DFT results

C40 CrSi2 (space group P6222), at 15 GPa; LC-ωPBE; theoretical bandgap energy 5.9 eV; vs experiment: CrSi2 (P6222) at ambient pressure: band gap 0.3 eV (approximate value)
strontium tungsten oxide SrW<sub>2</sub>O<sub>6</sub> (space group C2/m), biaxially strained by -0.5% in the (001) plane; HSE06; theoretical bandgap energy 2.6 eV
AlBN<sub>2</sub> (space group Pc), +0.5% uniaxial deformation along [001]; GW (G₀W₀@HSE06); theoretical bandgap energy 4.4 eV
ordered Na<sub>0.5</sub>Li<sub>0.5</sub>CaAs<sub>0.5</sub>P<sub>0.5</sub> (space group Pm); r2SCAN; theoretical bandgap energy 2.1 eV
BaLu2ZnSe5 (space group I4/mcm); HSE06; theoretical bandgap energy 1.4 eV
Fe2Rh (space group Fd-3m); HSE06; theoretical bandgap energy 0.0 eV
Y2SnGe (space group Pm); SG4; theoretical bandgap energy 0.0 eV
HfO2 (space group Pca21), -2% biaxial strain in the (100) plane; HSE06; theoretical bandgap energy 6.2 eV; vs experiment: unstrained HfO2 (phase not stated): band gap 5.9 eV